Computed values

Task: estimate the r2SCAN result for a V_Mg^{0} center in ordered Mg0.25Cd0.25Zn0.5O (Pmm2) (cell size N_atoms = 32).
Answer: calculated maximum bandgap in the neighbourhood of the Fermi energy 1.081 eV and calculated energy separation between the highest filled and lowest empty states 0.000 eV

Q: What does PBEsol give for a V_S^{0} center (next to 1 Ti and 2 Zr) in a sheet of zirconium titanium sulfide (Zr2TiS6) (cell size N_atoms = 27) (remark: doubtful: the moment doesn't fit the electron count, so bands are partly filled on this k-mesh)?
A: The calculated maximum bandgap in the neighbourhood of the Fermi energy is 1.059 eV and the calculated energy separation between the highest filled and lowest empty states is 0.000 eV.

Task: estimate the r2SCAN+D3(BJ) result for a Bi_Te center in SbTeBr (C2/m) (substituted fraction x = 1/12) (remark: doubtful: the moment doesn't fit the electron count, so bands are partly filled on this k-mesh).
Answer: calculated maximum bandgap in the neighbourhood of the Fermi energy 0.741 eV and calculated energy separation between the highest filled and lowest empty states 0.000 eV

Q: What does HSE06 give for a Sn_i^{0} center in ordered Mg2Sn0.5Si0.5O4 (P3m1) (cell size N_atoms = 42)?
A: The calculated maximum bandgap in the neighbourhood of the Fermi energy is 3.123 eV and the calculated energy separation between the highest filled and lowest empty states is 3.123 eV.

Q: What does TPSSh give for a S_O center (site 3 of 3) in Ta3O7F (Cmmm) (doped with 14.3% sulfur)?
A: The calculated maximum bandgap in the neighbourhood of the Fermi energy is 2.380 eV and the calculated energy separation between the highest filled and lowest empty states is 2.380 eV.

Q: What does LAK give for HfZrO4 (I41/amd)?
A: The calculated maximum bandgap in the neighbourhood of the Fermi energy is 4.172 eV and the calculated energy separation between the highest filled and lowest empty states is 4.172 eV.

Task: estimate the HSE06 result for In6GaAs6Sb (P1).
Answer: calculated maximum bandgap in the neighbourhood of the Fermi energy 0.277 eV and calculated energy separation between the highest filled and lowest empty states 0.277 eV

Q: What does HISS give for beryllium zinc sulfide (BeZn4S5) (I-4m2)?
A: The calculated maximum bandgap in the neighbourhood of the Fermi energy is 4.312 eV and the calculated energy separation between the highest filled and lowest empty states is 4.312 eV.

Task: estimate the TASK result for a Ge_Sn center in sodium cadmium tin telluride (Na2CdSnTe4) (I-4) (substituted fraction x = 1/4).
Answer: calculated maximum bandgap in the neighbourhood of the Fermi energy 2.114 eV and calculated energy separation between the highest filled and lowest empty states 2.114 eV

Q: What does HSEsol give for AlLi2BS4 (I-4)?
A: The calculated maximum bandgap in the neighbourhood of the Fermi energy is 3.857 eV and the calculated energy separation between the highest filled and lowest empty states is 3.857 eV.

Task: estimate the HSE06 result for F substituting for O in a sheet of NiO2 (1 in 24) (remark: doubtful: differences from other cells or methods may come from unequal k-meshes, smearings or other settings).
Answer: calculated maximum bandgap in the neighbourhood of the Fermi energy 1.442 eV, calculated energy separation between the highest filled and lowest empty states 1.442 eV and largest local magnetic moment (spin contribution) 0.840 Bohr magnetons

Q: What does r2SCAN+rVV10 give for a Se_O center (site 1 of 3) in potassium vanadium oxide (K4V2O7) (C2/m) (doped with 14.3% selenium)?
A: The calculated maximum bandgap in the neighbourhood of the Fermi energy is 2.931 eV and the calculated energy separation between the highest filled and lowest empty states is 2.931 eV.

Q: What does HSE06 give for a Se_Sn center in kesterite-type SnZnCu2S4 (substituted fraction x = 1/5)?
A: The calculated maximum bandgap in the neighbourhood of the Fermi energy is 1.554 eV and the calculated energy separation between the highest filled and lowest empty states is 1.554 eV.

Q: What does vdW-DF3-opt1 give for a V_O^{0} center in ScSrPO (Pmc21) (cell size N_atoms = 32)?
A: The calculated maximum bandgap in the neighbourhood of the Fermi energy is 0.581 eV and the calculated energy separation between the highest filled and lowest empty states is 0.522 eV.

Q: What does N12-SX give for ordered Ba0.5Ca0.5HfO3 (Imm2)?
A: The calculated maximum bandgap in the neighbourhood of the Fermi energy is 5.851 eV and the calculated energy separation between the highest filled and lowest empty states is 5.851 eV.

Task: estimate the LDA result for a V_O^{0} center in potassium lithium bismuth oxide (KLi6BiO6) (R-3m) (cell size N_atoms = 28).
Answer: calculated maximum bandgap in the neighbourhood of the Fermi energy 0.926 eV and calculated energy separation between the highest filled and lowest empty states 0.926 eV